hybrid DFT (HSE06) gives Fe at an interstitial site near the interface between (001)-oriented silicon and its SiO2 overlayer in model 2 (interface 1, 1.5 Å deep in Si, 4 bonded O neighbours when charged +2, 6 bonded Si when charged -2) (remark: one site in one model; includes a wider rearrangement of the stack; the defect moves or rebonds away from this site; a charge may be bound only by the small cell; its depth differs with its charge) a (+2/+1) charge transition level above the Si VBM of 0.15 eV, a trap depth below the Si conduction band, +2/+1 transition of 0.98 eV, a (+2/+1) charge transition level above the VBM of amorphous SiO2 of 3.91 eV and a (+2/+1) charge transition level below the CBM of amorphous SiO2 of 3.56 eV.
HISS gives substitutional P on the Si site near the Si(001) surface covered with Si3N4 (z = 1.2 Å into Si, with z = 0 at interface 1) (remark: one site in one model; one charge is only metastable; the same calculation in HSE06 missed its lab check) a (+1/0) charge transition level above the Si VBM of 1.68 eV, a (+1/-1) charge transition level above the Si VBM of 1.64 eV and a (0/-1) charge transition level above the Si VBM of 1.60 eV.
DFT (r2SCAN) gives a near-interface O vacancy complexed with 2 H atoms at HfSiO4/Si(001) (0.4 Å into the amorphous HfSiO4 from interface 1, the upper (001) face of silicon against HfSiO4) (remark: one site in one model; the passivant doesn't stay bonded at the defect; its depth differs with its charge; the same calculation in HSE06 missed its lab check) a (+2/0) charge transition level above the Si VBM of 0.23 eV.